Computed values

We ran r2SCAN+rVV10 on P42/nmc-phase HfO2 whose cation sites are 6.25% Al and whose O sites are 1.56% vacant, the vacancies compensating the dopant (lattice-matched to the polar phase's (111) plane under +2% biaxial strain, own minimum-energy orientation, cation disorder from a single Hf30Al2O63 SQS) (remark: the tetragonal cell is distorted, and is tetragonal only on average) and found that its density ρ is 9.926 g/cm³ and its effective infrared-active mode frequency is 211 cm-1. When Ce-doped polar orthorhombic HfO2 (Pca2₁) with Ce on 3.12% of cation sites (fully relaxed at zero stress, one Hf31CeO64 special quasirandom structure, uniform switching path that exchanges the polar and spacer layers) is calculated with r2SCAN+rVV10 (remark: not checked against measurements), the energy of the switched state relative to the initial state, with the dopant sites unchanged is 0.0 meV per formula unit and the half of the polarisation reversal 2P_s along the c-axis is 53.0 μC/cm². We ran scalar-relativistic CCSD(T) on an isolated pair of neutral Hf and Pt atoms (lowest electronic state found, head-on collision, by centre-of-mass energy) (remark: not checked against measurements; lacks spin-orbit coupling, which matters here) and found that its distance of closest approach at 1 eV is 1.752 Å, its distance of closest approach at 3 eV is 1.707 Å, its distance of closest approach at 10 eV is 1.600 Å, its distance of closest approach at 30 eV is 1.436 Å and its distance of closest approach at 100 eV is 1.207 Å. When the monoclinic P21/c phase of ZrO2 with 6.25 cat.% Ge and an uncompensated O-vacancy site fraction of 1.56% (fully relaxed, single Zr30Ge2O63 SQS) is calculated with r²SCAN (remark: not checked against measurements), the calculated bandgap (counting any defect levels) is 2.84 eV. When the dissociation of adsorbed CH3NCH into adsorbed CH3N and CH on Si-terminated ZrSi2(021) (lattice parameters c < a < b) is calculated with r2SCAN+rVV10//rev-vdW-DF2 (remark: the same calculation in rev-vdW-DF2 missed its lab check), the activation barrier relative to the adsorbed reactant is 1.01 eV. We ran r2SCAN on r2SCAN+rVV10 geometries on the adsorbed product of the step O-H* + O-HfCl3* → (O)2HfCl2* + HCl (earlier: HfCl4 binds at O-H and loses Cl as HCl) on hydroxylated monoclinic HfO2(-111), with 2.3 terminal OH and 2.3 bridging OH per nm² (coverage 0.76 per nm²) (remark: the product may have lower forms) and found that its change in the vacuum energy level from the adsorbate-free to the adsorbate-covered surface is 0.33 eV. When a Cl interstitial defect (Cl_i) in diamond (carbon) is calculated with r2SCAN with HSE06 band edges (remark: a lower state may be missing), the zero-phonon line (ZPL) for hole capture at q = -1 is 3.14 eV, the Franck–Condon relaxation energy on hole trapping by the -1 charge state is 0.21 eV, the average phonon energy ⟨ħω⟩ for hole trapping at a defect of charge -1 is 143 meV, the S (Huang–Rhys, lower bound) for h⁺ capture at q = -1 is 1.4, the classical barrier for nonradiative hole capture in charge state -1 is 10.48 eV and the photoluminescence linewidth at room temperature for recombination of a valence-band hole with the defect in charge state -1 is 0.41 eV. We ran PBEsol on centrosymmetric orthorhombic (Pbcn) HfO2 with Mn dopants on 3.12% of the metal sites and dopant-compensating vacancies on 1.56% of the O sites (fully relaxed, single Hf31MnO63 SQS) (remark: not checked against measurements) and found that its minimum pseudocubic lattice parameter is 4.907 Å, its second-longest pseudocubic lattice parameter is 5.203 Å and its maximum pseudocubic lattice parameter is 5.705 Å. We ran CCSD(T)//ωB97X-D3(BJ) on dissociative electron ionisation of an isolated BFBr molecule giving neutral BBr, F⁺ and 2 outgoing electrons (remark: not checked against measurements) and found that its 0 K thermochemical limit for the reaction is 22.68 eV. When gaseous GeH2(AsH3) (name: (arsine)dihydridogermanium) is calculated with ωB97M-V without VV10//ωB97X-D3(BJ), the electric dipole moment is 3.17 D. When 1/3[-12-10](10-10) slip in beryllium monoxide in P63mc (narrowly spaced planes, interplanar spacing 0.78 Å) is calculated with PBEsol on r2SCAN geometries (remark: not checked against measurements), the unstable SFE with both in-plane and out-of-plane relaxation is 2384 mJ/m². When the reaction WH2Cl4(g) → WHCl4(g) + H(g) is calculated with ωB97M-V//ωB97X-D3(BJ) (remark: not checked against measurements), the bond dissociation energy D_0 is 1.87 eV. We ran r2SCAN+rVV10 on the reaction [C4H4N]* + MoCl5 → Cl* + [C4H4N]MoCl4* at a full inhibitor layer of pyrrole (bound by pyrrole → C4H4N* + ½ H2; 4.6 per nm²) on bare Mo(110) (1.54 nm² cell) (remark: not checked against measurements; an unconfirmed saddle) and found that its apparent barrier (transition state vs. separated reactants) is -0.84 eV. When Al_Si at the (112)[1-10] symmetric tilt grain boundary in C11b MoSi2 (substitutional for Si in the GB plane, 0.82 nm² per solute) is calculated with r²SCAN (remark: not checked against measurements; the solute relaxes over 1 Å off that site), the energy change on moving the solute from a substitutional site in bulk MoSi2 to the segregation site is 0.16 eV. We ran r2SCAN with HSE06 band edges + a hydrogenic model with r2SCAN's band mass on O-site Br (BrO) in IGZO in R3m (Wyckoff 3a site, coordinated by 1 Ga and 3 Zn, mean neighbour distance 1.98 Å) (remark: the host's gap may be too narrow; this method missed its lab check) and found that its donor level (+1/0) above E_v is 3.00 eV and its donor level (+1/0) below E_c is 0.03 eV. We ran PBE0-D3(BJ)/SMD//B3LYP-D4 on the Y-O hydrolysis step in acidic wet etching of Y2O3 (modeled by the Y(OH)F(H2O)-OY(OH)2(H2O) cluster) with aqueous H3O⁺ (3 extra explicit H2O, [etchant] = 1 M, hydrolysis pathway) (remark: this method missed its lab check; the metal has fewer neighbors than in many solids, so may react far more easily than its film; the metal may hold too few waters; ωB97M-V's barriers on metals are below measured ones; forms with a further bridge, which can be much lower, were left out) and found that its largest free energy barrier at 25 °C measured from the reactants or any preceding minimum is 44.4 kJ/mol and its log10 of the per-bond transition state theory rate in s⁻¹ at 25 °C in 1 M etchant is 5.0.